[r²SCAN+rVV10] hydrogenated amorphous silicon carbonitride (SiCN:H) with 39% H (modelled as Si36N22C28H54), reaction Si-N + HCl → Si-Cl + H-N of one molecule with one Si-N bond, at one 1.77 Å bond picked for a low transition state, with the attacked Si bonded to 1 H, 1 N and 2 C, and the leaving N to 1 H and 2 Si at angles of 114° and 121° to the bond, at the transition state (remark: the glass is a bond-switching model; the highest of 2 saddles; a higher saddle may lie on the way): imaginary frequency ωi of the unstable mode in an otherwise rigid glass = 46 1/cm, distance of the departing nitrogen atom from the attacked silicon atom = 1.81 Å, d(Si–Cl) between the attacked atom and the Cl from the molecule = 3.31 Å, distance between the Cl of the molecule and the transferred H = 1.37 Å, leaving N–transferred H separation = 1.74 Å